Computed values

In-adatom-stabilized clean InN(0001)-(2×2) surface, neutral Y atom on In's site, 1.30 nm² surface cell / r2SCAN+rVV10 (remark: its electronic state is in doubt) / average Y bond length to host neighbours, 5th atomic layer 2.25 Å
clean GaN(11-20), neutral Y atom on Ga's site, 1.14 nm² cell / r2SCAN+rVV10 / mean Y–host bond length with Y in the top atomic layer 2.18 Å / average Y–host bond length for Y in the second atomic layer 2.21 Å / ⟨d(Y–host)⟩ for Y in atomic layer 3 2.20 Å / ⟨d(Y–host)⟩, layer 4 2.19 Å / average Y bond length to host neighbours, 5th atomic layer 2.19 Å